DFT results

formula & system & theory & Wiberg bond order from Cu to ammonia & lowest Wiberg bond order from Cu to water & highest Wiberg bond order from Cu to water \\
\hline
aqueous [Cu(NH3)(H2O)4]²⁺ & square pyramidal, doublet & ωB97M-V/SMD//B3LYP-D4 with no outer waters & 0.30 & 0.08 & 0.17 \\